C [Fd-3m], F<sub>C</sub> center, charge -1, spin 1, about C3v symmetry | DD-PBE0 on HSE06 geometries | summed spin population Σρ(C) 1.87 electrons | summed spin population Σρ(F) 0.13 electrons
4H-SiC, C<sub>i</sub> center, 4H polytype, charge -1, spin 1/2, about Cs symmetry | DD-PBE0 on HSE06 geometries | summed spin population Σρ(C) 0.84 electrons | summed spin population Σρ(Si) 0.16 electrons